Computed values

Compound	Space group	Functional	Remark	Enthalpy of formation [eV/atom]
Mo5Ru3	P4/mmm, tetragonal	DFT (r2SCAN)	-	0.24
Cs2Sb2STe3	P1, triclinic	DFT-LDA	doubtful: it includes the strain energy of another functional's geometry	-0.53
In7P6Sb	R3m, rhombohedral	PET-OMAD-S (machine-learned potential)	-	-0.16
Pt2PdGa	Fmmm, orthorhombic	DFT (r2SCAN)	-	-0.49